DFT results

| formula | symmetry | functional | remark | average volume per atom [Å^3/atom] |
|---|---|---|---|---|
| Mn2SeTe | Cm | PET-OMat-S (machine-learned potential) | doubtful | 28.9 |